DFT results

formula; space group; method; Re ε_r at 633 nm wavelength; imaginary part of the dielectric function at 633 nm
tetragonal Pt12NbSc3; P4/mmm; DFT-r2SCAN; 19; 35
trigonal Pa2H2SeS; P-3m1; DFT-r2SCAN; 0.50; 5.7
cubic CuRhScY; F-43m; DFT-r2SCAN; -1.2; 9.7
cubic Ni6Ce3Si2; Im-3m; DFT-r2SCAN; -5.6; 28
orthorhombic Rh6Mo5V; Immm; DFT-r2SCAN; -4.9; 44
orthorhombic Mg6Sc5Y; Immm; DFT-r2SCAN; -4.2; 17
orthorhombic Al4AuPdSr2; Amm2; DFT-r2SCAN; -3.4; 11
cubic ZnNiTiMg; F-43m; DFT-r2SCAN; 2.2; 18
BaPt2SnBi; P21/m; r2SCAN+rVV10; -5.3; 13
tetragonal ZnIr4La2P3; P-4m2; DFT-r2SCAN; 7.7; 19
rhombohedral GaYTe2; R-3m; r2SCAN+rVV10; 18; 2.7
Mg2RuIn; Immm; DFT-r2SCAN; 4.3; 11